Calculated properties

PBEsol on rescaled r²SCAN geometries run on vanadium disilicide (VSi₂) [P6₂22], F trapped at a vacancy of V (remark: not checked against measurements) finished: log₁₀ c_v for 50% F trapping at 100 °C (c_v in vacancies per host atom) = -38.2, log₁₀ c_v for 50% F trapping at 400 °C (c_v in vacancies per host atom) = -21.6, log₁₀ c_v for 50% F trapping at 800 °C (c_v in vacancies per host atom) = -13.9